{"formula": "CdZnSeS", "sg": "R3m", "case": "(11-20) surface", "xc": "DFT (r2SCAN)", "γ_surf [J/m2]": 0.43}
{"formula": "AlSbO3", "sg": "R-3, No. 148", "case": "(0001) face", "xc": "r2SCAN+rVV10", "γ_surf [J/m2]": 0.13}
{"formula": "TaGe", "sg": "P213, No. 198", "case": "(201) face", "xc": "DFT (r2SCAN)", "γ_surf [J/m2]": 2.06}
{"formula": "ZrSnSe4", "sg": "Imm2, No. 44", "case": "(001) face", "xc": "DFT (r2SCAN)", "γ_surf [J/m2]": 0.06}